First-principles data

- Al5InN6 (P31m): PW91 (remark: doubtful: it includes the strain energy of another functional's geometry) energy of mixing from InN and AlN in the P63mc structure 23.60 meV/atom
- ordered Al0.25In0.75N (P6_3mc, no. 186): PBE+D3(BJ) (remark: doubtful: it includes the strain energy of another functional's geometry) energy of mixing from InN and AlN in the P63mc structure 25.83 meV/atom
- Al5In3N8 (Cm): DFT-LDA (remark: doubtful: it includes the strain energy of another functional's geometry) energy of mixing from InN and AlN in the P63mc structure 50.34 meV/atom
- ordered Al0.875In0.125N (P3m1, no. 156): r²SCAN energy of mixing from InN and AlN in the P63mc structure 38.98 meV/atom